DFT results

[r2SCAN] monoclinic LaHTe2 (P2_1/m): energy of formation = -1.1 eV per atom
[PET-OMat-S (machine-learned potential)] tetragonal SrGa3Al4 (P4/mmm): energy of formation = -0.2 eV per atom
[BLYP] monoclinic Nb10PbSi (C2/m) (remark: doubtful: it includes the strain energy of another functional's geometry): energy of formation = 0.1 eV per atom
[rSCAN] orthorhombic Hg2Mg2STe2Se (Amm2): energy of formation = -0.7 eV per atom